* dissociation of adsorbed HCOOH into adsorbed HCOO and H on the Ru(0001) surface precovered with 1.9 MeCp ligands per nm², lateral cell area: 1.59 nm²: harmonic transition-state theory on r2SCAN+rVV10//rev-vdW-DF2 (remark: the same calculation in rev-vdW-DF2 missed its lab check on clean surfaces' barriers) lg(k_fwd/s⁻¹) at 200 °C 11.6, lg(k_fwd/s⁻¹) at 300 °C 11.9, lg(k_fwd/s⁻¹) at 400 °C 12.1, log10 kb (s⁻¹ per site, unit coverages) at 300 °C -1.8
* the reaction Al(dmap)(CH3)2* → Al(CH3)2* + dmap* on Al/Cu-terminated θ-CuAl2(101), dmap: 1-dimethylamino-2-propoxide: harmonic transition-state theory on rev-vdW-DF2 (remark: this method missed its lab check on barriers; DFT didn't follow the whole path) lg(k_fwd/s⁻¹) at 200 °C 4.3, lg(k_fwd/s⁻¹) at 300 °C 5.7, lg(k_fwd/s⁻¹) at 400 °C 6.7, log10 kb (s⁻¹ per site, unit coverages) at 300 °C 5.9, log10 of the reaction probability per gas-surface collision at 300 °C -0.3
* ScCl3* → ScCl2* + Cl* on Al/Sc-terminated Al3Sc(111) with 5.2 preadsorbed C2H5 per nm², lateral cell area: 1.16 nm²: harmonic transition-state theory on RPBE//rev-vdW-DF2 (remark: the saddle has no imaginary mode on a rigid slab; the layer rearranges into a higher form than its reference, and a lower one may exist; getting through the layer probably has a higher barrier; may be too fast, as any rise to the separated fragments isn't counted) lg(k_fwd/s⁻¹) at 200 °C -2.7, lg(k_fwd/s⁻¹) at 300 °C -0.3, lg(k_fwd/s⁻¹) at 400 °C 1.5, log10 of the reactive uptake coefficient at 300 °C, excluding site blocking by the layer -16.5
* loss of one O atom from adsorbed HCHO to the Co/Si-terminated CoSi2(110) surface, leaving CH2* and O*: harmonic transition-state theory on rev-vdW-DF2 (remark: this method missed its lab check on barriers) lg(k_fwd/s⁻¹) at 200 °C 6.8, lg(k_fwd/s⁻¹) at 300 °C 7.9, lg(k_fwd/s⁻¹) at 400 °C 8.6, log10 kb (s⁻¹ per site, unit coverages) at 300 °C -3.9, log10 of the reaction probability per gas-surface collision at 300 °C 0.0
* elementary step acac* + HCOOH* -> Hacac* + HCOO* on the Rh(100) surface, Hacac: acetylacetone (enol), acac: acetylacetonate: harmonic transition-state theory on optB88-vdW//rev-vdW-DF2 (remark: the same calculation in rev-vdW-DF2 missed its lab check on barriers; a lower minimum lies just before the saddle) log10 of the forward reaction rate per site in s⁻¹ at unit coverages and 200 °C 13.0, log10 of the forward reaction rate per site in s⁻¹ at unit coverages and 300 °C 13.1, log10 of the forward reaction rate per site in s⁻¹ at unit coverages and 400 °C 13.1
* dissociation of adsorbed Ni(CH2CHCH2)2 into Ni(CH2CHCH2)(CH2CCH2)* and H* on Si-terminated NiSi2(111) bearing 2.6 N(CH3)2 per nm², lateral cell area: 1.15 nm²: harmonic transition-state theory on rev-vdW-DF2 (remark: this method missed its lab check on clean surfaces' barriers; the barrier may be too low, as DFT didn't follow the whole path; may be too fast, as any rise to the separated fragments isn't counted) lg(k_fwd/s⁻¹) at 200 °C -1.0, lg(k_fwd/s⁻¹) at 300 °C 1.7, lg(k_fwd/s⁻¹) at 400 °C 3.6, log10 of the reactive uptake coefficient at 300 °C, excluding site blocking by the layer -0.1
* loss of a C atom from CH2C* to the Si/Ti-terminated Ti5Si3(0001) surface, leaving CH2* + C*: harmonic transition-state theory on r2SCAN+rVV10//rev-vdW-DF2 (remark: the same calculation in rev-vdW-DF2 missed its lab check on barriers; run without spin, with rev-vdW-DF2's change with spin added; the program warned about an electronic state; an adsorbed atom has sunk below the surface) lg(k_fwd/s⁻¹) at 200 °C 11.7, lg(k_fwd/s⁻¹) at 300 °C 12.0, lg(k_fwd/s⁻¹) at 400 °C 12.2, log10 kb (s⁻¹ per site, unit coverages) at 300 °C -12.2
* dissociation of adsorbed NbF5 into NbF4* and F* on Si-terminated NbSi2(10-12) bearing 6.5 CH3 per nm², lateral cell area: 1.53 nm²: harmonic transition-state theory on RPBE//rev-vdW-DF2 (remark: the surface itself rearranges; an adsorbed state may be short-lived; the layer rearranges into a higher form than its reference, and a lower one may exist; may include a further rebuilding of the surface; only an estimate, as no saddle converged; may be too fast, as any rise to the separated fragments isn't counted; the reactant is unbound in this method, so this means little) lg(k_fwd/s⁻¹) at 200 °C -15.2, lg(k_fwd/s⁻¹) at 300 °C -10.9, lg(k_fwd/s⁻¹) at 400 °C -7.8